Co₁₀B₃Sb (space group Fm-3m) was studied in r²SCAN+SOC, where its spin magnetisation equals 0.86 T.

Within r²SCAN+U, CrP₄O₁₂ (space group C2/c) is found to have a net magnetic moment of 0.12 μB/atom.